Simulation summary

| compound | symmetry | system | measured | theory | remark | result |
|---|---|---|---|---|---|---|
| alpha-quartz silica | - | complex formed by an interstitial H atom and a Si vacancy | - | PBE0 | v_Si–H_i(-1) may not be converged | transition level above valence band (0/-1) 3.79 eV; transition level above valence band (-1/-2) 4.80 eV |
| 4H-silicon carbide | P6_3mc | complex formed by a C interstitial and an Al dopant on a Si site | - | r²SCAN | - | transition level above valence band (+3/+1) -0.29 eV; transition level above valence band (+1/0) 1.17 eV; transition level above valence band (0/-1) 1.66 eV; transition level above valence band (-1/-2) 2.66 eV |
| wadsleyite (Mg2SiO4) | Imma | P on Si's site | - | r2SCAN with HSE06 band edges | - | transition level above valence band (+1/-1) 4.90 eV; transition level below conduction band (+1/-1) 1.73 eV |
| α-PbO2-type germania | - | O vacancy | - | r2SCAN with HSE06 band edges | further charges may be stable | transition level above valence band (+2/0) 2.79 eV; transition level below conduction band (+2/0) 1.19 eV |
| InScF4 | C2/c | O dopant on a F site, 8f site, fractional coordinates 0.21, 0.46, 0.69 | - | r2SCAN with HSE06 band edges | - | transition level above valence band (0/-1) 1.15 eV; transition level below conduction band (0/-1) 2.53 eV |
| zinc blende gallium arsenide | - | C dopant on a Ga site | GaAs (F-43m): defect level below the conduction band = 5.937 meV (for C, donor, Ga site), defect level below the conduction band = 0.006 eV (for C, donor, Ga site); GaAs (zincblende, F-43m): defect level above the valence band = 0.026 eV (for C, acceptor) | DD-RSH-CAM | - | transition level above valence band (+1/0) 1.06 eV; transition level below conduction band (+1/0) 0.47 eV; transition level above valence band (0/-1) 1.38 eV; transition level below conduction band (0/-1) 0.15 eV |
| GeTe2O6 | P2_1/c | Ge interstitial | - | r2SCAN with HSE06 band edges | further charges may be stable | transition level above valence band (+4/+2) 0.87 eV; transition level below conduction band (+4/+2) 4.50 eV; transition level above valence band (+2/+1) 2.71 eV; transition level below conduction band (+2/+1) 2.66 eV; transition level above valence band (+1/0) 2.85 eV; transition level below conduction band (+1/0) 2.53 eV |
| TiMg3SrN4 | I4_1/a | Mg vacancy, 16f site, fractional coordinates 0.02, 0.41, 0.56 | - | HSE06 | - | transition level above valence band (-1/-2) 0.99 eV; transition level below conduction band (-1/-2) 2.60 eV |
| ordered Mg0.25Hg0.25Cd0.5S | I-42m | antisite Cd on the Mg sublattice | - | HSE06 | - | transition level above valence band (+2/0) 0.18 eV; transition level below conduction band (+2/0) 2.03 eV |
| orthorhombic carnegieite AlNaSiO4 | - | vanadium dopant on an Al site, 4a site at (0.22, 0.55, -0.0) | - | HSE06 | - | transition level above valence band (+2/+1) 1.10 eV; transition level below conduction band (+2/+1) 5.43 eV; transition level above valence band (+1/0) 2.83 eV; transition level below conduction band (+1/0) 3.69 eV; transition level above valence band (0/-1) 6.13 eV; transition level below conduction band (0/-1) 0.39 eV |
| BS2 | P21/c | Br on S's site, site 4e at 0.24 0.03 0.27 | - | r2SCAN+rVV10 with HSE06 band edges | - | transition level above valence band (+1/0) 1.08 eV; transition level below conduction band (+1/0) 2.19 eV; transition level above valence band (0/-1) 1.67 eV; transition level below conduction band (0/-1) 1.60 eV |
| BeMgS2 | I-42d | Al dopant on a Be site | - | DD-RSH-CAM | further charges may be stable | transition level above valence band (+1/-1) 4.63 eV; transition level below conduction band (+1/-1) 0.37 eV |